reaction Al(CH3CH(CH2)CH3)2(EtCp)* → Al(CH3CH(CH2)CH3)2* + (EtCp)* on Al/Co-terminated CoAl(110); optB88-vdW//rev-vdW-DF2 (remark: the same calculation in rev-vdW-DF2 missed its lab check); energy of the activated complex relative to the reactant in the gas phase: -2.47 eV
loss of one H atom from adsorbed CH₃OH to the Mo(110) surface, leaving CH₃O* and H*, at a fluorine precoverage of 7.1 atoms per nm², in-plane cell area 1.12 nm²; r²SCAN+rVV10//rev-vdW-DF2 (remark: the same calculation in rev-vdW-DF2 missed its lab check on clean surfaces' barriers; the barrier may be too high, as the path starts above the reactants' lowest state; the layer rearranges into a higher form than its reference, and a lower one may exist; any barrier to entering the layer is left out); energy of the activated complex relative to the reactant in the gas phase: -0.49 eV
I abstraction from SiI₃N(C(CH₃)(NCH₃))(CH₃)* by the Si-terminated CoSi₂(111) surface to give SiI₂N(C(CH₃)(NCH₃))(CH₃)* and I*; r²SCAN+rVV10//rev-vdW-DF2 (remark: the same calculation in rev-vdW-DF2 missed its lab check); energy of the activated complex relative to the reactant in the gas phase: -0.51 eV
Si₂H₆(ads) → SiH₃SiH₂(ads) + H(ads) on hexagonal MoSi₂(101̄1) (Si termination); RPBE//rev-vdW-DF2 (remark: the saddle is mainly another motion than the bond's breaking); energy of the activated complex relative to the reactant in the gas phase: 0.59 eV
I loss from SiI₂* to give SiI* and I* on the Si-terminated (111) facet of C54-type TiSi₂ already carrying 17.6 Si adatoms per nm², in-plane cell area 1.36 nm²; rev-vdW-DF2 (remark: this method missed its lab check on clean surfaces' barriers; the layer has a lower arrangement that the search missed; the surface itself rearranges; the layer rearranges into a lower form than its reference; the search may have missed a lower arrangement of the layer); energy of the activated complex relative to the reactant in the gas phase: -2.63 eV
reaction Ru(cymene)(chd)* → Ru(cyclo[C(CH(CH3)2)CHCHC(CH2)CHCH])(chd)* + H* on Ru(0001) precovered with 0.6 cymene per nm², 1.59 nm² cell, chd: 1,3-cyclohexadiene, cymene: p-cymene; rev-vdW-DF2 (remark: this method missed its lab check on clean surfaces' barriers; any barrier to entering the layer is left out); energy of the activated complex relative to the reactant in the gas phase: -1.06 eV
the reaction CH3CH2OH* → CH3CHOH* + H* on Rh(111) precovered with 6.0 Cl per nm², 1.01 nm² cell; RPBE//rev-vdW-DF2 (remark: any barrier to entering the layer is left out); energy of the activated complex relative to the reactant in the gas phase: 1.13 eV
decomposition of SiH₂Cl₂* to SiHCl₂* + H* over Co/Si-terminated CoSi(100) in the presence of preadsorbed atomic chlorine (8.5 atoms/nm²), in-plane cell area 1.17 nm²; rev-vdW-DF2 (remark: this method missed its lab check on clean surfaces' barriers; the surface itself rearranges; getting through the layer probably has a higher barrier; the top lies below the separated reactants or products); energy of the activated complex relative to the reactant in the gas phase: 0.54 eV